Computed values

crystal, symmetry, case, functional, remark, relative energy vs. the Cm ordering with 37% heteroatomic pairs [meV/atom]
MgCd3ZnS3Se2, P1, P1 order with 47% unlike pairs, r2SCAN+SOC, doubtful: it includes the strain energy of another functional's geometry, -11.08